Computed values

compound & space group & case & theory & remark & result \\
\hline
gas-phase dissociative ionization e⁻ + Ir(hfac)(cod) → Ir(cod)⁺ + hfac + 2 e⁻ & - & cod: 1,5-cyclooctadiene, hfac: hexafluoroacetylacetonato & B2GP-PLYP-D3(BJ)//ωB97X-D3(BJ) & not checked against measurements & 0 K thermochemical limit for the reaction 11.50 eV \\
(001) silicon with a Si$_{2}$N$_{2}$O overlayer & - & Si dangling bond (backed by three Si, a centre of the Pb family) near the interface, 0.8 Å into the Si from interface 1, total charge 0, reaction: Si-H → H in one of that atom's back bonds & HISS + transition-state theory with a kT/h prefactor & one path at one site in one model; the same calculation in HSE06 missed its lab check & order of magnitude, log10(k/s⁻¹), of the forward rate with zero-point vibrational energy correction at 125 °C -10.5; order of magnitude, log10(k/s⁻¹), of the forward rate with zero-point vibrational energy correction at 400 °C -0.7 \\
cyclo-CH$_{2}$CH$_{2}$CHCHCH_ads at the Co/Si-terminated CoSi(100) surface & - & - & r2SCAN+rVV10//rev-vdW-DF2 & the same calculation in rev-vdW-DF2 missed its lab check; the slab's lower magnetic state isn't used & formation energy (reference species: CH$_{4}$(g), H$_{2}$(g)) 4.31 eV \\
otherwise H-covered 4H-SiC(000-1) & - & reaction SiH3* → SiH3(g) (desorption of a radical) at a surface C atom, a neighbouring C bears H, 0.98 nm² cell & r2SCAN+rVV10 & - & length of the C-Si bond before it breaks 1.86 Å \\
gas-phase reaction Hf(MeCp)2Me(OMe) + H2O → Hf(MeCp)2(OH)(OMe) + CH4 & - & - & transition-state theory on r2SCAN-D4//PBE0-D3(BJ) & not checked against measurements; the barrier from the reactants' complex may be much higher & log10 of the pseudo-first-order rate constant in s⁻¹ at 100 Pa of co-reactant and 200 °C -3.2; log10 of the pseudo-first-order rate constant in s⁻¹ at 100 Pa of co-reactant and 300 °C -2.3; log10 of the pseudo-first-order rate constant in s⁻¹ at 100 Pa of co-reactant and 400 °C -1.6 \\
BaP$_{2}$Ru$_{2}$ & I4/mmm & r2SCAN structure & LAK & - & Fermi velocity averaged over the Fermi surface 5.37 ×10⁵ m/s \\
HfO$_{2}$-on-silicon system with (001) substrate orientation & - & O atom (bonded to 1 Si at 1.61 Å and 1 Hf at 1.98 Å with an angle of 171°; 1.0 Å into the amorphous HfO2 from the interface) in a stack & hybrid DFT (HSE06) & one small model of the interface & q$_{IAO}$(O) in the ground state -0.84 e \\
amorphous InGaZnO4 of low density (5.53 g/cm³) & - & H atom (neighbours Ga at 1.56 Å (which has 3 O); nearest O at 2.28 and 2.43 Å) at interstitial H (charge -1; as H on metal; nearest metals Ga at 1.6 Å, In at 2.5 Å, In at 2.5 Å, Zn at 2.6 Å and Ga at 2.6 Å) & HSE06 on r2SCAN geometries & such values missed their lab check, which had only other elements; a learned potential made the glass; usually not the lowest form at this charge & NQCC C_Q for ²H 0.075 MHz; η$_{Q}$ 0.07 \\
CH$_{2}$NH* → CH$_{2}$* + NH* reaction on aluminum-terminated γ-TiAl(110) & - & - & optB88-vdW//rev-vdW-DF2 & the same calculation in rev-vdW-DF2 missed its lab check & barrier height from the adsorbed reactant to the transition state 0.62 eV; transition-state energy relative to the gas-phase reactant -0.99 eV \\
CH$_{2}$N(CH$_{2}$)NH$_{2}$* → CH$_{2}$NCH$_{2}$* + NH$_{2}$* on Cu(111) & - & - & optB88-vdW//rev-vdW-DF2 & not checked against measurements & reaction energy for separately adsorbed reactants and products -0.80 eV \\
Al(CH3)ClI adsorbed on Al-terminated θ-CuAl2(001) & - & - & detailed balance with unit sticking on optB88-vdW//rev-vdW-DF2 & the same calculation in rev-vdW-DF2 missed its lab check on binding energies & log₁₀ of the desorption rate coefficient in s⁻¹ at 200 °C -2.0; log₁₀ of the desorption rate coefficient in s⁻¹ at 300 °C 1.4; log₁₀ of the desorption rate coefficient in s⁻¹ at 400 °C 3.7 \\
tetragonal (P42/nmc) Hf$_{0.5}$Zr$_{0.5}$O$_{2}$ doped with 6.25 at.% Ti (cation basis) & - & clamped to the polar phase's (001) plane at -2% biaxial strain, in its own lowest orientation, one quasi-random Hf15Zr15Ti2O64 cell & r2SCAN+rVV10 & - & Z*(Ti), mean 5.12 e; Z*(Hf), mean 5.37 e; Z*(Zr), mean 5.44 e; Z*(O), mean -2.69 e \\
amorphous phase of In-Ga-Zn-O with 2:1:1 cation stoichiometry & - & O atom (bonded to 2 In, 1 Ga and 1 Zn; 3.05 Å from the defect) at interstitial H (charge +1; as a hydroxyl; nearest metals Zn at 2.2 Å, Ga at 2.4 Å, Zn at 2.4 Å, In at 2.6 Å and In at 2.8 Å) & HSE06 on r2SCAN geometries & such values missed their lab check; a learned potential made the glass & C_Q(¹⁷O) -2.90 MHz \\
fully strained Al$_{0.5}$Ga$_{0.5}$N on (0001) GaN & - & mean line of the regular Ga atoms inside the Al0.5Ga0.5N in a stack & r2SCAN ΔSCF on HSE06 geometries & one small model of the interface; the alloy is an ordered stand-in; includes this model's interface dipole & Ga 2p XPS peak shift toward higher binding energy from the average position inside the GaN 0.20 eV \\
oxygen vacancy in amorphous In$_{2}$O$_{3}$ & - & mean over samples & HISS + transition-state theory with r2SCAN prefactors & a learned potential made the glass; not checked against measurements & activation energy for defect diffusion (charge +2, 100–400 °C) 1.27 eV \\
the reaction TiCpCl3* → TiCl3* + (Cp)* on Si-terminated C54-TiSi2(111) & - & - & harmonic transition-state theory on optB88-vdW//rev-vdW-DF2 & the same calculation in rev-vdW-DF2 missed its lab check on barriers; DFT didn't follow the whole path & log10 of the forward rate constant in s⁻¹ at 200 °C 1.1; log10 of the forward rate constant in s⁻¹ at 300 °C 3.0; log10 of the forward rate constant in s⁻¹ at 400 °C 4.3; log10 of the fraction of gas-phase collisions with the surface that lead to reaction at 300 °C -8.2 \\
cubic diamond (carbon) & - & $\mathrm{B_{C}}$, with the pure elements as reservoirs & hybrid DFT (HSE06) & not checked against measurements & formation energy (E$_{F}$ = E$_{g}$/2) -0.64 eV; q minimizing the formation energy E$_{f}$(q) at E$_{F}$ = E$_{g}$/2 above the VBM -1 e; defect formation energy of the 0 charge state for E$_{F}$ at the valence band edge 1.60 eV; defect formation energy of the -1 charge state for E$_{F}$ at the valence band edge 2.01 eV \\
(0001) surface of wurtzite CoO bearing 5.7 bridging OH groups per square nanometre, representing cobalt native oxide & - & reaction Ru(EtCp)2 → C14H17Ru* + H* (by C-H scission, and then H2O leaves to the gas; Ru(EtCp)2 = bis(ethylcyclopentadienyl)ruthenium) at a full inhibitor layer of acetylacetone (enol) (bound by Hacac + OH* → C5H7O2* + H2O; 2.8 per nm²), less one molecule per cell,, 1.40 nm² cell & r2SCAN+rVV10 & not checked against measurements & energy of the adsorbed products relative to the separated reactants 0.18 eV; reaction energy from the separated reactants to the separated products 1.14 eV \\
gaseous TaOF2⁻ & - & singlet, anion of: difluorooxotantalum & ωB97X-D3(BJ) & - & Hirshfeld atomic charge of Ta 0.14 e; Hirshfeld atomic charge of O -0.51 e; Hirshfeld charge q(F) per atom -0.31 e \\
organosilicate glass (SiCOH) with one methyl group to each Si (modelled as Si22C22O33H66) & - & one HCl molecule, at one cell's bottleneck, centred 1.94 Å from the nearest atom of the undisturbed glass, closest contact H to O 1.60 Å & PBE0-D3(BJ) on r2SCAN+rVV10 geometries & not checked against measurements; the glass is a bond-switching model; a lower path may be missing & overall permeation barrier along the optimal minimum-energy path (MEP) through the glass, referenced to the isolated gas species 0.35 eV; percolation barrier for diffusion through the glass, measured from the deepest site 0.68 eV \\
gaseous BMe2(NMe3) & - & name: dimethyl(trimethylamine)boron & ωB97X-D3(BJ) & - & ZPE 5.501 eV \\
B1 magnesia & - & $\mathrm{P_{O}}$, charge +2, spin 1/2, about C2 symmetry, nucleus: O with 6 Mg at 2.08 to 2.14 Å, 3.22 Å from the atom with the most spin, mean of 2 alike & hybrid DFT (HSE06) & this charge is never the stable one & isotropic part of the ¹⁷O hyperfine tensor -6.00 MHz; b(¹⁷O) in A∥ = a + 2b -3.32 MHz; nuclear quadrupole coupling constant of ¹⁷O 0.62 MHz; quadrupolar asymmetry parameter η$_{Q}$ 0.33; ∫(ρ↑ − ρ↓) dV over the atom's Voronoi cell 0.019 electrons; s-projected spin magnetization within the atom's PAW sphere 0.001 electrons \\
diamond cubic silicon & - & $\mathrm{Mo_{Si}}$, charge 0, spin 1, about Td symmetry, nucleus: Mo with 4 Si at 2.44 to 2.45 Å, part of the defect and with the most spin & PBEsol on HSE06 geometries & transition-metal guests' couplings missed their lab check; the orbital term is left out, and may be large & isotropic ⁹⁵Mo hyperfine coupling a 15.6 MHz; axial ⁹⁵Mo hyperfine coupling b (A∥ = a + 2b) 0.00 MHz \\
β-silicon nitride & - & $\mathrm{Fe_{Si}}$, charge -2, spin 2, about Cs symmetry, nucleus: Si with 4 N at 1.65 to 1.76 Å, 3.02 Å from the atom with the most spin, mean of 2 alike & DD-PBE0 on HSE06 geometries & - & ∫(ρ↑ − ρ↓) dV over the atom's Voronoi cell 0.007 electrons \\